Computed values

## BaMg9In3 in No. 12
DFT-r2SCAN results
dNN(Mg–Mg): 2.97 angstrom
shortest Mg–In bond length: 3.00 angstrom
shortest Ba–Mg bond length: 3.69 angstrom

## ZrSnCl6 in No. 163
r²SCAN+rVV10 results
shortest Zr–Cl bond length: 2.48 angstrom
shortest Sn–Cl bond length: 2.80 angstrom

## Sc2NiGa5 in No. 139
DFT-r2SCAN results
dNN(Ga–Ga): 2.82 angstrom
shortest Sc–Ga bond length: 2.82 angstrom
shortest Sc–Ni bond length: 2.82 angstrom

## C12H14Cl4N2Pt in P-1
r²SCAN+rVV10 results
shortest N–H bond length: 1.03 angstrom
shortest H–C bond length: 1.08 angstrom
dNN(C–C): 1.37 angstrom
shortest H–Cl bond length: 2.24 angstrom
shortest Pt–Cl bond length: 2.31 angstrom

## Na4Pu3AsS8 in No. 166
DFT-r2SCAN results
shortest As–S bond length: 2.65 angstrom
shortest Pu–S bond length: 2.78 angstrom
shortest Na–S bond length: 2.90 angstrom

## Cu6AgGa6 in No. 71
DFT-r2SCAN results
dNN(Cu–Cu): 2.51 angstrom
shortest Cu–Ga bond length: 2.51 angstrom
dNN(Ga–Ga): 2.52 angstrom
shortest Ag–Ga bond length: 2.86 angstrom

## NbFeRuSn in F-43m
DFT-r2SCAN results
shortest Fe–Sn bond length: 2.73 angstrom
shortest Nb–Fe bond length: 2.73 angstrom
shortest Nb–Ru bond length: 2.73 angstrom

## K2SrCaF6 in No. 14
DFT-r2SCAN results
shortest Ca–F bond length: 2.25 angstrom
shortest Sr–F bond length: 2.39 angstrom
shortest K–F bond length: 2.64 angstrom